First-principles data

compound; theory; remark; result
a single Co adatom on one layer of pseudomorphic Ti on Ta(110); DFT-PBEsol; "functionals disagree on its spin; the added element's arrangement is assumed"; "shortest interatomic distance to Ti at the equilibrium adsorption site (lowest in energy) 2.23 Å; height h at the preferred adsorption site, above the top atom of the clean surface 1.50 Å; q_Bader at the most stable adsorption site -1.00 e; Hirshfeld spin moment (absolute value) of the adsorbed atom at its global-minimum adsorption site 0.00 μ_B"
a single Ru adatom on Ti(0001) under 3% of biaxial tension; DFT-PBEsol; -; "adatom–Ti bond length (shortest) at the lowest-barrier diffusion transition state 2.25 Å; height h at the TS of the most favorable hop, above the top atom of the clean surface 1.54 Å; absolute Hirshfeld spin moment of the adatom at the saddle point of the easiest hop 0.01 μ_B"
lone Co adatom on Ti-terminated TiN(111) with nothing else adsorbed; rev-vdW-DF2; "the program warned about an electronic state; functionals disagree on its spin"; "shortest interatomic distance to Ti at the equilibrium adsorption site (lowest in energy) 2.36 Å; height h at the preferred adsorption site, above the top atom of the clean surface 1.71 Å; q_Bader at the most stable adsorption site -0.88 e; Hirshfeld spin moment (absolute value) of the adsorbed atom at its global-minimum adsorption site 0.49 μ_B"